First-principles data

A 2D form of ordered In0.5Ga0.5Se0.5Te0.5 (two layers, parallel, Se over Te) was studied in rev-vdW-DF2 (remark: doubtful: the differences between the cells may be largely numerical noise or rounding), where its E_vac − E_VBM equals 4.7 eV.
A 2D form of InTe (two layers, turned 180°, Te over Te) was studied in r²SCAN+D3(BJ), where its E_vac − E_VBM equals 5.4 eV.